DFT results

compound & space group & method & result \\
\hline
GdVO$_4$ (gadolinium vanadate) & I4$_1$/amd, #141 & HSE06 & computed minimum direct energy gap 4.52 eV; computed energy gap including spin-orbit interaction 4.52 eV \\
Rb$_4$OCl$_2$ & I$\bar{4}$2d, #122 & HSE06 & computed minimum direct energy gap 2.97 eV \\
Na$_3$GeTaSi$_3$O$_{12}$ & Ia$\bar{3}$, #206 & r2SCAN & computed minimum direct energy gap 4.16 eV \\
MgPtO$_3$ & R$\bar{3}$, #148 & HSE06 & computed minimum direct energy gap 3.95 eV \\